DFT results

ordered AlAs0.25P0.75 (P-43m, No. 215) by HSE06 hybrid DFT (remark: doubtful: it includes the strain energy of another functional's geometry) → energy of mixing ΔE_mix (reference states: AlP and AlAs, both in space group F-43m) 5.419 meV/atom
Al6As5P (Cm, No. 8) by optB88-vdW (remark: doubtful: it includes the strain energy of another functional's geometry) → energy of mixing ΔE_mix (reference states: AlP and AlAs, both in space group F-43m) 2.424 meV/atom